First-principles data

When YPdPt2 [P4/mmm] is calculated with r²SCAN, the ε″ (interband, 0.5 eV) is 16, the ε″ (interband, 0.75 eV) is 11, the ε″ (interband, 1 eV) is 9.9, the ε″ (interband, 1.25 eV) is 12, the ε″ (interband, 1.5 eV) is 17 and the ε″ (interband, 2 eV) is 28.
We ran r²SCAN on Sc4Ir3Ga [P4/mmm] and found that its L* is 73, its a* coordinate in CIELAB color space is 8, its CIELAB b* is 15 and its colour coordinate C* (CIELAB) is 17.
When Na2PbVCl8 [P2/m] is calculated with r²SCAN+U+rVV10, the net magnetization is 0.00 μB per atom.
When Ca4Au2Bi5 [P2/m] is calculated with r²SCAN+rVV10, the 5d orbital population per Au atom (occupied states) is 9.8, the centre of gravity of the occupied Au 5d states with respect to the Fermi energy is -4.71 eV, the 6s orbital population per Bi atom (occupied states) is 1.9, the centre of gravity of the occupied Bi 6s states with respect to the Fermi energy is -10.97 eV, the 6p orbital population per Bi atom (occupied states) is 3.8 and the centre of gravity of the occupied Bi 6p states with respect to the Fermi energy is -2.53 eV.
We ran r²SCAN on CoRh2Se6 [C2/m] and found that its shear modulus of elasticity is 55.2 GPa, its elastic modulus (E) is 139 GPa, its Poisson's ratio is 0.26, its ρ is 7.33 g/cc, its K is 93.4 GPa and its universal anisotropy index A^U is 0.46.
When MgMoRh6 [P4/mmm] is calculated with r²SCAN, the free-carrier plasma energy without interband screening is 5.03 eV, the lowest principal unscreened plasma frequency is 4.34 eV, the lowest plasmon frequency is 22.07 eV, the plasmonic FOM (−Re ε/Im ε) at 633 nm is 0.20, the absorptance averaged over the solar spectrum in the opaque limit is 28 % and the light transmittance τv of a 10 nm layer is 8 %.
We ran r²SCAN+U on Li2PbCuF8 [Cmmm] and found that its E_hull is 49 meV/atom, its ρ is 5.13 g/cc and its formation energy E_f calculated with spin–orbit coupling (SOC) is -2.384 eV atom⁻¹.
When CoRuAsO6 [P-31c] is calculated with r²SCAN+U, the valence-band hole effective mass within the ab plane is 3.6 m₀ and the mh* along c is 4.2 m₀.